[r2SCAN + spin-orbit coupling] TlCrO4 (Pnma): valence spin splitting = 0.00 meV, valence spin splitting coefficient α = 0.00 eV Å, conduction spin splitting = 0.00 meV, conduction spin splitting coefficient α = 0.00 eV Å
[r2SCAN + spin-orbit coupling] Li4ZrF8 (Pnma): valence spin splitting = 0.00 meV, valence spin splitting coefficient α = 0.00 eV Å, conduction spin splitting = 0.00 meV, conduction spin splitting coefficient α = 0.00 eV Å
[r2SCAN + spin-orbit coupling] orthorhombic silver thiocyanate: valence spin splitting = 0.00 meV, valence spin splitting coefficient α = 0.00 eV Å, conduction spin splitting = 0.00 meV, conduction spin splitting coefficient α = 0.00 eV Å
[r2SCAN + spin-orbit coupling] Ba(H2Se)(SeH)2 (Pmc2_1): valence spin splitting = 0.00 meV, conduction spin splitting = 0.00 meV
[r2SCAN + spin-orbit coupling] Sn2SCl2 (P21/m): valence spin splitting = 0.00 meV, valence spin splitting coefficient α = 0.00 eV Å, conduction spin splitting = 0.00 meV, conduction spin splitting coefficient α = 0.00 eV Å
[r2SCAN + spin-orbit coupling] Ca7TaSi2N9 (P2_1/m): valence spin splitting = 0.00 meV, valence spin splitting coefficient α = 0.00 eV Å, conduction spin splitting = 0.00 meV, conduction spin splitting coefficient α = 0.00 eV Å
[r2SCAN + spin-orbit coupling] RbLuBeS3 (Cmcm): valence spin splitting = 0.00 meV, valence spin splitting coefficient α = 0.00 eV Å, conduction spin splitting = 0.00 meV, conduction spin splitting coefficient α = 0.00 eV Å
[r2SCAN + spin-orbit coupling] C8H8Br2O (P2_1): valence spin splitting = 0.00 meV, conduction spin splitting = 1 meV